non-crystalline HfO2 on top of a single WSe2 monolayer, Se vacancy with added 2 F (charge -2; 1.2 Å into the monolayer WSe2 from the interface; nearest its centre are F at 1.1 Å, F at 1.4 Å and W at 2.7 Å) in a stack; PBEsol on HSE06+D3(BJ) geometries (remark: atoms' shifts narrowly missed their lab check; one small model of the interface); initial-state contribution to the defect-induced Se 3d binding-energy shift of an atom 3.2 Å from the defect's center -0.50 eV; initial-state contribution to the defect-induced Se 3d binding-energy shift of an atom 3.3 Å from the defect's center -0.33 eV; defect-induced O 1s XPS binding energy shift in the initial-state approximation for the one atom of the lower-valued of 2 types located 3.4 Å from the center of the defect -0.45 eV; defect-induced O 1s BE shift without final-state effects (one atom 3.4 Å from the defect center, higher signed value of the 2 site types there) -0.33 eV; initial-state contribution to the defect-induced Se 3d binding-energy shift of an atom 3.4 Å from the defect's center -0.34 eV; initial-state contribution to the defect-induced Se 3d binding-energy shift of an atom 3.6 Å from the defect's center -0.30 eV